- clean Ag(111), surface Ag atom (bonded to 9 Ag, and to O of the adsorbate; level with the adsorbate-free surface's top heavy atom; one of 3 alike) beside the adsorbed product of the step H2O → OH* + H* (H2O dissociates at a bond to H), surface coverage 0.87 nm⁻²: r2SCAN+rVV10 (remark: the product may have lower forms) min. Ag-Ag bond distance 2.79 Å, largest bonded Ag–Ag distance 3.10 Å, Ag–O bond length to the adsorbate 2.26 Å